Calculated properties

crystal; case; functional; remark; Arrhenius activation energy of the reaction from the adsorbed state (250 °C) [eV]; log10 of the rate constant of the reaction from the adsorbed state in s⁻¹ (250 °C); log10 of the reverse rate constant in s⁻¹ (250 °C); log10 of the reaction probability per collision (250 °C)
a-SiO2 with a surface OH coverage of 4.1 per nm²; "reaction O-H* + HfCl4 → O-HfCl3* + HCl at a full inhibitor layer of methanesulfonic acid (bound by MeSO3H + OH* → CH3SO3* + H2O; 3.4 per nm²), less one molecule per cell,, 1.45 nm² cell, gas at 10 Pa"; transition-state theory on ωB97M-V//r2SCAN+rVV10; "not checked against measurements; one patch of a glass that a learned potential made; the slab has a lower form; with estimated vibrations"; 0.95; 3.9; 11.0; -0.6